DFT-r2SCAN run on melt-quenched amorphous 88HfO2·12SiO2 (remark: a learned potential made the glass) finished: static dielectric constant ε0 = 16.154